harmonic transition-state theory on RPBE//rev-vdW-DF2 run on the reaction Mo(CH2CCH2)Cp(CO)2* → MoCp(CO)2* + CH2CCH2* on Mo(321) (remark: the barrier may be too low, as DFT didn't follow the whole path) finished: log10(kf/s⁻¹) at 200 °C = 3.6, log10(kf/s⁻¹) at 300 °C = 5.4, log10(kf/s⁻¹) at 400 °C = 6.7, log10 of the reverse rate constant in s⁻¹ at 300 °C, per site at unit coverages = -3.2
harmonic transition-state theory on r2SCAN+rVV10//rev-vdW-DF2 run on SiH₃SiHSiH₃* → SiH₃SiH* + SiH₃* reaction on silicon-terminated PtSi(011) (axes b < a < c) (remark: the same calculation in rev-vdW-DF2 missed its lab check on barriers; an earlier saddle may be higher) finished: log10(kf/s⁻¹) at 200 °C = 4.3, log10(kf/s⁻¹) at 300 °C = 5.7, log10(kf/s⁻¹) at 400 °C = 6.6, log10 of the reverse rate constant in s⁻¹ at 300 °C, per site at unit coverages = 1.7
harmonic transition-state theory on RPBE//rev-vdW-DF2 run on Ir(C₂H₄)₂(ads) → Ir(C₂H₄)(ads) + C₂H₄(ads) on Ir(211) finished: log10(kf/s⁻¹) at 200 °C = 11.2, log10(kf/s⁻¹) at 300 °C = 11.5, log10(kf/s⁻¹) at 400 °C = 11.7, log10 of the reverse rate constant in s⁻¹ at 300 °C, per site at unit coverages = 3.0
harmonic transition-state theory on rev-vdW-DF2 run on reaction Ni(iPr-amd)* + H* → Ni* + HiPr-amd* on Si-terminated NiSi2(111), HiPr-amd: N,N'-diisopropylacetamidine, iPr-amd: N,N'-diisopropylacetamidinate (remark: this method missed its lab check on barriers; a much lower path may exist) finished: common logarithm of the rate constant of the forward reaction in s⁻¹ per site, at 200 °C and unit coverages = -3.6, common logarithm of the rate constant of the forward reaction in s⁻¹ per site, at 300 °C and unit coverages = -0.7, common logarithm of the rate constant of the forward reaction in s⁻¹ per site, at 400 °C and unit coverages = 1.4, log10 of the reverse rate constant in s⁻¹ at 300 °C, per site at unit coverages = 6.0
harmonic transition-state theory on RPBE//rev-vdW-DF2 run on reaction W((CH3)3CN)(N(CH3)2)2* → W((CH3)3CN)(N(CH3)2)* + N(CH3)2* on Si-terminated tetragonal WSi2(112) (remark: the barrier may be too low, as DFT didn't follow the whole path) finished: log10(kf/s⁻¹) at 200 °C = 12.7, log10(kf/s⁻¹) at 300 °C = 12.8, log10(kf/s⁻¹) at 400 °C = 12.8, log10 of the reverse rate constant in s⁻¹ at 300 °C, per site at unit coverages = 1.2
harmonic transition-state theory on optB88-vdW//rev-vdW-DF2 run on reaction Ru(acac)2(CO)* → Ru(acac)2* + CO* on Ru(10-15), acac: acetylacetonate (remark: the same calculation in rev-vdW-DF2 missed its lab check on barriers) finished: log10(kf/s⁻¹) at 200 °C = 12.6, log10(kf/s⁻¹) at 300 °C = 12.6, log10(kf/s⁻¹) at 400 °C = 12.6, log10 of the reverse rate constant in s⁻¹ at 300 °C, per site at unit coverages = 11.3
harmonic transition-state theory on optB88-vdW//rev-vdW-DF2 run on the reaction CH3N(CH)CH3* → CH3N(C)CH3* + H* on Rh(111) (remark: the same calculation in rev-vdW-DF2 missed its lab check on barriers) finished: log10(kf/s⁻¹) at 200 °C = 9.2, log10(kf/s⁻¹) at 300 °C = 10.0, log10(kf/s⁻¹) at 400 °C = 10.6, log10 of the reverse rate constant in s⁻¹ at 300 °C, per site at unit coverages = 3.0
harmonic transition-state theory on optB88-vdW//rev-vdW-DF2 run on breakdown of surface-bound Al(N(CH₃)₂)F₂ into AlF₂ and N(CH₃)₂ adsorbates on the aluminum-terminated (110) face of γ-phase TiAl (remark: the same calculation in rev-vdW-DF2 missed its lab check on barriers) finished: log10(kf/s⁻¹) at 200 °C = 3.1, log10(kf/s⁻¹) at 300 °C = 4.9, log10(kf/s⁻¹) at 400 °C = 6.2, log10 of the reverse rate constant in s⁻¹ at 300 °C, per site at unit coverages = 8.9, log10 of the fraction of gas-phase collisions with the surface that lead to reaction at 300 °C = 0.0
harmonic transition-state theory on r2SCAN+rVV10//rev-vdW-DF2 run on dissociation of adsorbed MoNCl₂ into adsorbed MoNCl and Cl on Mo/N-terminated β-Mo₂N(001) (remark: the same calculation in rev-vdW-DF2 missed its lab check on barriers) finished: log10(kf/s⁻¹) at 200 °C = 8.6, log10(kf/s⁻¹) at 300 °C = 9.3, log10(kf/s⁻¹) at 400 °C = 9.9, log10 of the reverse rate constant in s⁻¹ at 300 °C, per site at unit coverages = 6.8
harmonic transition-state theory on r2SCAN+rVV10//rev-vdW-DF2 run on reaction star-C4* → CCC* + C* on Si-terminated IrSi(011) (axes b < a < c), star-C4: three bare carbon atoms around a fourth (remark: the same calculation in rev-vdW-DF2 missed its lab check on barriers) finished: log10(kf/s⁻¹) at 200 °C = -1.5, log10(kf/s⁻¹) at 300 °C = 1.2, log10(kf/s⁻¹) at 400 °C = 3.1, log10 of the reverse rate constant in s⁻¹ at 300 °C, per site at unit coverages = 3.0
harmonic transition-state theory on r2SCAN+rVV10//rev-vdW-DF2 run on the reaction CH3CH(CH3)NCCH2* → CH3CH(CH3)N* + CH2C* on Al/Ni-terminated NiAl(110) (remark: the same calculation in rev-vdW-DF2 missed its lab check on barriers) finished: log10(kf/s⁻¹) at 200 °C = 2.7, log10(kf/s⁻¹) at 300 °C = 4.5, log10(kf/s⁻¹) at 400 °C = 5.7, log10 of the reverse rate constant in s⁻¹ at 300 °C, per site at unit coverages = 1.1, log10 of the fraction of gas-phase collisions with the surface that lead to reaction at 300 °C = 0.0
harmonic transition-state theory on RPBE//rev-vdW-DF2 run on reaction cyclo[C(CH2CH3)(SiH2)CHCHCHCH]* → (EtCp)* + SiH2* on Ni/Si-terminated NiSi(010) (axes b < a < c) finished: log10(kf/s⁻¹) at 200 °C = 6.3, log10(kf/s⁻¹) at 300 °C = 7.5, log10(kf/s⁻¹) at 400 °C = 8.4, log10 of the reverse rate constant in s⁻¹ at 300 °C, per site at unit coverages = 2.6
harmonic transition-state theory on r2SCAN+rVV10//rev-vdW-DF2 run on reaction MoH2Cp2* + H* → MoHCp2* + H2* on Si-terminated hexagonal MoSi2(10-11) (remark: the same calculation in rev-vdW-DF2 missed its lab check on barriers) finished: common logarithm of the rate constant of the forward reaction in s⁻¹ per site, at 200 °C and unit coverages = 3.2, common logarithm of the rate constant of the forward reaction in s⁻¹ per site, at 300 °C and unit coverages = 4.8, common logarithm of the rate constant of the forward reaction in s⁻¹ per site, at 400 °C and unit coverages = 6.0
harmonic transition-state theory on optB88-vdW//rev-vdW-DF2 run on decomposition of surface-bound CCCCC to surface-bound CCC and C2 on silicon-terminated CoSi₂(111) (remark: the same calculation in rev-vdW-DF2 missed its lab check on barriers; the surface itself rearranges) finished: log10(kf/s⁻¹) at 200 °C = -2.5, log10(kf/s⁻¹) at 300 °C = 0.3, log10(kf/s⁻¹) at 400 °C = 2.3, log10 of the reverse rate constant in s⁻¹ at 300 °C, per site at unit coverages = 7.1
harmonic transition-state theory on r2SCAN+rVV10//rev-vdW-DF2 run on dissociation of adsorbed cyclo[CCHCH₂CHCHCH] into cyclo[CCHCHCHCHCH]* and H* on Co(0001) (remark: the same calculation in rev-vdW-DF2 missed its lab check on barriers) finished: log10(kf/s⁻¹) at 200 °C = 8.4, log10(kf/s⁻¹) at 300 °C = 9.3, log10(kf/s⁻¹) at 400 °C = 9.9, log10 of the reverse rate constant in s⁻¹ at 300 °C, per site at unit coverages = 2.5
harmonic transition-state theory on optB88-vdW//rev-vdW-DF2 run on reaction TiCpNCl2* + H* → TiCpNCl* + HCl* on N/Ti-terminated TiN(100) (remark: the same calculation in rev-vdW-DF2 missed its lab check on barriers; a lower minimum lies just before the saddle; probably too high; only an estimate, as no saddle converged; a reactant or product has no intact minimum) finished: common logarithm of the rate constant of the forward reaction in s⁻¹ per site, at 200 °C and unit coverages = -8.5, common logarithm of the rate constant of the forward reaction in s⁻¹ per site, at 300 °C and unit coverages = -4.3, common logarithm of the rate constant of the forward reaction in s⁻¹ per site, at 400 °C and unit coverages = -1.3
harmonic transition-state theory on RPBE//rev-vdW-DF2 run on bond scission in SiI₃N(C(CH₃)(NCH(CH₃)₂))(CH(CH₃)₂)* giving iPr-amd* + SiI₃* on CoSi(100) with mixed Co/Si termination, iPr-amd: N,N'-diisopropylacetamidinate (remark: an adsorbate has partly split; a lower, chelated state may have been missed; only an estimate, as no saddle converged) finished: log10(kf/s⁻¹) at 200 °C = -3.3, log10(kf/s⁻¹) at 300 °C = -0.4, log10(kf/s⁻¹) at 400 °C = 1.7
harmonic transition-state theory on r2SCAN+rVV10//rev-vdW-DF2 run on elementary step SiBr* + H* → HBr* + Si* on TaSi₂(101̄2) with Si termination (remark: the same calculation in rev-vdW-DF2 missed its lab check on barriers; the surface itself rearranges; an earlier saddle may be higher) finished: common logarithm of the rate constant of the forward reaction in s⁻¹ per site, at 200 °C and unit coverages = -6.1, common logarithm of the rate constant of the forward reaction in s⁻¹ per site, at 300 °C and unit coverages = -2.7, common logarithm of the rate constant of the forward reaction in s⁻¹ per site, at 400 °C and unit coverages = -0.3, log10 of the reverse rate constant in s⁻¹ at 300 °C, per site at unit coverages = 10.2
harmonic transition-state theory on r2SCAN+rVV10//rev-vdW-DF2 run on the reaction WCl5* → WCl4* + Cl* on W(110) (remark: the same calculation in rev-vdW-DF2 missed its lab check on barriers; it probably has a faster way to split) finished: log10(kf/s⁻¹) at 200 °C = 12.1, log10(kf/s⁻¹) at 300 °C = 12.2, log10(kf/s⁻¹) at 400 °C = 12.3, log10 of the reverse rate constant in s⁻¹ at 300 °C, per site at unit coverages = 4.0, log10 of the fraction of gas-phase collisions with the surface that lead to reaction at 300 °C = 0.0
harmonic transition-state theory on RPBE//rev-vdW-DF2 run on the reaction Ta(NH2)Cl4* → TaCl4* + NH2* on N-terminated ε-TaN(10-11) (remark: a bond is so stretched that an adsorbate may be little more than its pieces) finished: log10(kf/s⁻¹) at 200 °C = 12.0, log10(kf/s⁻¹) at 300 °C = 12.2, log10(kf/s⁻¹) at 400 °C = 12.4
harmonic transition-state theory on rev-vdW-DF2 run on *CH₂NH₂ → *CH₂NH + *H on Mo₃Si(110) (Si-terminated) (remark: this method missed its lab check on barriers) finished: log10(kf/s⁻¹) at 200 °C = 1.5, log10(kf/s⁻¹) at 300 °C = 3.5, log10(kf/s⁻¹) at 400 °C = 4.9, log10 of the reverse rate constant in s⁻¹ at 300 °C, per site at unit coverages = 6.2
harmonic transition-state theory on rev-vdW-DF2 run on cyclo[CH(SiI₃)CHCHCHCH]* to cyclo[CH(SiI₂)CHCHCHCH]* + I* over Ni-terminated δ-Ni₂Si(100) (axes b < a < c) (remark: this method missed its lab check on barriers) finished: log10(kf/s⁻¹) at 200 °C = 12.2, log10(kf/s⁻¹) at 300 °C = 12.3, log10(kf/s⁻¹) at 400 °C = 12.3, log10 of the reverse rate constant in s⁻¹ at 300 °C, per site at unit coverages = -8.2, log10 of the fraction of gas-phase collisions with the surface that lead to reaction at 300 °C = 0.0
harmonic transition-state theory on RPBE//rev-vdW-DF2 run on conversion of one adsorbed C₂H₄ to 2 adsorbed CH₂ species on Ru/Si-terminated, (110)-oriented RuSi with the CsCl crystal structure finished: log10(kf/s⁻¹) at 200 °C = -8.7, log10(kf/s⁻¹) at 300 °C = -5.0, log10(kf/s⁻¹) at 400 °C = -2.4, log10 of the reverse rate constant in s⁻¹ at 300 °C, per site at unit coverages = 7.7, log10 of the fraction of gas-phase collisions with the surface that lead to reaction at 300 °C = -19.4
harmonic transition-state theory on rev-vdW-DF2 run on Rh(C₂H₅)Cl₂(a) → RhCl₂(a) + C₂H₅(a), RhAl(110), Al/Rh termination (remark: this method missed its lab check on barriers) finished: log10(kf/s⁻¹) at 200 °C = 4.5, log10(kf/s⁻¹) at 300 °C = 5.9, log10(kf/s⁻¹) at 400 °C = 6.9, log10 of the reverse rate constant in s⁻¹ at 300 °C, per site at unit coverages = 4.7